Computed values

Calculations on L12 TiAl₃ with DFT (PBEsol) yield a bulk modulus B_0 of 112 GPa. Experiment gives TiAl3 (tI8, I4/mmm) a bulk modulus of 105.6 GPa (polycrystal, average of single-crystal constants).

Calculations on CsRb3Gd4S8 (R-3m) (on the lattice of CsRb3Gd4Se8) with DFT (PBEsol) yield a bulk modulus B_0 of 26 GPa.

Calculations on HfSe₂ (hafnium selenide) (R-3m) with rev-vdW-DF2 yield a bulk modulus B_0 of 33 GPa.

Calculations on MgZnSe₂ (magnesium zinc selenide) (P-6m2) with PET-MAD-S 1.6+D3(BJ) (machine-learned potential) yield a bulk modulus B_0 of 59 GPa.

Calculations on Ni3Co3Ga2 (Pmmm) with DFT (PBEsol) yield a bulk modulus B_0 of 207 GPa.

With Stillinger-Weber (force field), we obtain for Hg₂Cd₂S₂TeSe (Cm) (Cm atomic arrangement) a bulk modulus B_0 of 55 GPa.

Calculations on RbK₂Cu₃Bi₂ intermetallic (R-3m) with hybrid DFT (HSE06) yield a bulk modulus B_0 of 18 GPa.

Calculations on Zr₃Bi₂Sn intermetallic (Cmcm) with DFT (r2SCAN) yield a bulk modulus B_0 of 88 GPa.

Calculations on ScZr₄TiGe₄ (scandium zirconium titanium germanide) (P4/m) with DFT (PBEsol) yield a bulk modulus B_0 of 129 GPa.

Calculations on ZrGeO₄ (I4₁/amd) with DFT (PBEsol) yield a bulk modulus B_0 of 205 GPa. As measured, ZrGeO4 (I41/a) has a bulk modulus of 238 GPa.

Calculations on Ba2PtPdSn4 (Amm2) with MACE-MPA-0 (machine-learned potential) yield a bulk modulus B_0 of 42 GPa.

Calculations on MgGe2 (I4/mmm) with DFT (PBEsol) yield a bulk modulus B_0 of 57 GPa.

Calculations on CdIn₄P₄S (R3m) with PET-OMat-S (machine-learned potential) yield a bulk modulus B_0 of 57 GPa.

Calculations on Mg4Zn2S3Te3 (P3m1) with PET-OMat-S+D3(BJ) (machine-learned potential) yield a bulk modulus B_0 of 51 GPa.

Calculations on Fe₇GaN₂ (iron gallium nitride) (P4/mmm) with PET-OMat-S (machine-learned potential) yield a bulk modulus B_0 of 139 GPa.

With DFT (r2SCAN), we obtain for HfRu4Zn2Ge (P4/mmm) a bulk modulus B_0 of 214 GPa.

With DFT (PBEsol), we obtain for Ac₂CrAlO₆ (actinium chromium aluminum oxide) (P4/mmm) (remark: not the ground state) a bulk modulus B_0 of 199 GPa.

Calculations on ZrMnRhGe (zirconium manganese rhodium germanide) (F-43m) with DFT (PBEsol) yield a bulk modulus B_0 of 204 GPa.

Calculations on NbMnRuGa intermetallic (F-43m) with DFT (PBEsol) yield a bulk modulus B_0 of 233 GPa.

With MEAM (force field), we obtain for MnFe₂Co intermetallic (I4/mmm) a bulk modulus B_0 of 183 GPa.

Calculations on SrPt₂SiGe (I4mm) with MACE-MPA-0 (machine-learned potential) yield a bulk modulus B_0 of 75 GPa.

With DFT (PBEsol), we obtain for SrPbMgH₆ (strontium lead magnesium hydride) (P3m1) a bulk modulus B_0 of 38 GPa.

Calculations on IrPt2Cu3 (Pmmm) with DFT (r2SCAN) yield a bulk modulus B_0 of 228 GPa.

With PET-OMAD-S (machine-learned potential), we obtain for HfMo₂Si₂C₅ (P3m1) a bulk modulus B_0 of 195 GPa.